ωB97M-V//r²SCAN+rVV10 gives (cyclopentadienyl)tris(dimethylamido)hafnium adsorbed on a full inhibitor layer of acetic acid (bound by AcOH + OH* → C2H3O2* + H2O; 6.7 per nm²) on amorphous HfO2 surface bearing 6.7 OH groups per nm² (in-plane cell area 1.19 nm²) (remark: not checked against measurements; one patch of a glass that a learned potential made) an energy of molecular adsorption, with negative values meaning bound of -1.10 eV.

hybrid DFT (HSE06) gives B on Si's site next to interstitial H in α-quartz SiO2 (P3221) (net spin 1 μB at charge -1 and 0 μB at charge -2) (remark: one charge is never the lowest (negative U); it has rearranged away from the named sites; the pair isn't bound at some charges; such energies were too low in their lab check) an E_opt (vertical), electron photoionization to the conduction band from charge -2 of 4.91 eV and a vertical emission energy for radiative hole capture at charge state -2 of 2.91 eV.

HSE06 on r²SCAN geometries gives an O atom (bonded to 2 In, 1 Ga and 1 Zn; 2.53 Å from the defect) at an O vacancy holding two H (charge +2; as one H on metal and a hydroxyl; the missing O was bonded to 1 In and 3 Zn; nearest metals In at 2.0 Å, Zn at 2.1 Å, Zn at 2.3 Å, Zn at 2.8 Å and Zn at 3.1 Å) in amorphous 3:1:1 indium-gallium-zinc oxide (remark: such values missed their lab check; a learned potential made the glass) a nuclear quadrupole coupling constant C_Q of ¹⁷O of 2.83 MHz.

rev-vdW-DF2 predicts that the reaction Ta((CH3)3CN)(N(CH3)2)3* → Ta(N(CH3)2)3* + (CH3)3CN* on Al-terminated Al3Ta(110) (remark: this method puts whole depositions too far uphill) has a ΔE of reaction with adsorbates at infinite separation of -0.16 eV.

ωB97M(2)//PBE0-D3(BJ) predicts that the gas-phase reaction SiCl3(StBu) → SiCl3(SH) + Me2C=CH2 (remark: not checked against measurements) has a reaction enthalpy ΔH_r at T = 298 K of 81.3 kJ mol⁻¹.

transition-state theory on r²SCAN+rVV10 gives the reaction N-H* + MoO2Br2 → N-MoO2Br* + HBr on (3 NH2 + 1 NH3) per 4 top Al atoms on AlN(0001) (cell footprint 1.00 nm², gas pressure set to 10 Pa) (remark: this method missed its lab check on sticking probabilities; includes a surface proton's move; the polar slab has an unscreened field) an Arrhenius activation energy of the reaction from the adsorbed state at 250 °C of 0.45 eV, a log10 of the prefactor of the reaction from the adsorbed state in s⁻¹ at 250 °C of 13.7 and a log10 of the rate constant from the adsorbed state in s⁻¹ at 250 °C of 9.4.

ωB97M-V//ωB97X-D3(BJ) predicts that the gas-phase dissociative ionization e⁻ + SiCl3(OSiH3) → SiCl3⁺ + SiH3O + 2 e⁻ (remark: not checked against measurements) has an E_th (thermochemical, 0 K) of 13.55 eV.

r²SCAN-D4/SMD//B3LYP-D4 gives the aqueous-phase reaction of HF2⁻ with SiH2(OH)-Si(SiH3)3 (Si cluster model) that breaks the Si-Si bond (associative pathway, 3 additional explicit waters, etchant concentration 1 mol/L) (remark: this method missed its lab check) a ΔG‡ at 25 °C (maximum rise in G from the reactants or any prior minimum) of 42.8 kJ mol⁻¹ and a log10 of the pseudo-first-order Eyring rate constant per bond in s⁻¹ at 25 °C and 1 mol/L etchant of 5.3.

DFT (PBEsol) predicts that polar orthorhombic (Pca21) Hf0.5Zr0.5O2 ((111) film at +3% biaxial strain, one quasi-random Hf16Zr16O64 cell, uniform polarization reversal with oxygen crossing the cation planes, through Pbcm) (remark: the same calculation in r2SCAN+rVV10 missed its lab check; real films switch at far lower fields) has an intrinsic switching field from the maximum slope of the energy path, forward of 16.6 MV/cm and an intrinsic coercive field from the maximum slope of the switching path, backward of 16.6 MV/cm.

DFT (r2SCAN) predicts that a perfect crystal of bcc Mo (pulled normal to (111) at 0 K with the lateral lattice held and no shear, in its smallest cell, which allows no slip, tension positive) has an axial stress at an applied strain of 0% of -0.1 GPa, an axial stress at an applied strain of 3% of 10.9 GPa, an axial stress at an applied strain of 6% of 19.4 GPa, an axial stress at an applied strain of 9% of 25.8 GPa, an axial stress at an applied strain of 12% of 30.9 GPa and an axial stress at an applied strain of 15% of 34.9 GPa.

transition-state theory on rev-vdW-DF2//r²SCAN+rVV10 predicts that methylsilane adsorbed on non-crystalline Si3N4 with 4.3 surface NH2 and 4.3 surface NH per square nanometer (cell footprint 1.16 nm², gas pressure set to 10 Pa) (remark: not checked against measurements; one patch of a glass that a learned potential made; the slab has a lower form) has a lg θ_eq for molecular adsorption at 250 °C, with no reactions considered of -8.8.

PBE0-D3(BJ)//ωB97X-D3(BJ) gives the gas-phase dissociative electron attachment e⁻ + PH(tBu) → P(tBu)⁻ + H (remark: not checked against measurements) an E_th (thermochemical, 0 K) of 2.39 eV.

rev-vdW-DF2 gives an adsorbed layer of 1,3-C6H8 on Ir(111) (1.03 nm² cell, chd: 1,3-cyclohexadiene) (remark: not checked against measurements) an average adsorption energy per adsorbate at a coverage of 1.0 nm⁻² (negative if bound) of -2.53 eV, an average adsorption energy per adsorbate at a coverage of 1.9 nm⁻² (negative if bound) of -2.34 eV and an average adsorption energy per adsorbate at a coverage of 2.9 nm⁻² (negative if bound) of -2.17 eV.

r²SCAN with HSE06 band edges predicts that substitutional scandium on the carbon site (Sc_C) in 3C-SiC (No. 216) (remark: less sure for a partly filled d or f shell; an unsure finite-size correction; this method missed its lab check) has a triple donor level (3+/2+) above E_v of 0.79 eV and a triple donor level (3+/2+) below E_c of 1.43 eV.

r²SCAN+rVV10 gives a slab model of the cubic ZrO2 (100) surface (Fm-3m, free-standing, 5 cation layers) (uncovered surfaces, symmetry kept fixed) (remark: this method missed its lab check; keeps its phase only while its symmetry is held) a deviation of the cation interplanar spacing d_1,2 from its bulk value (planes indexed from the surface, averaged over the two film surfaces) of 3.0 % and a deviation of the cation interplanar spacing d_2,3 from its bulk value (planes indexed from the surface, averaged over the two film surfaces) of 0.8 %.

CCSD(T)//ωB97X-D3(BJ) predicts that the metathesis reaction TiCl4 + AlH(CH3)2 → TiHCl3 + Al(CH3)2Cl in the gas phase (remark: not checked against measurements) has an enthalpy change of the reaction at 298 K of 0.1 kJ mol⁻¹.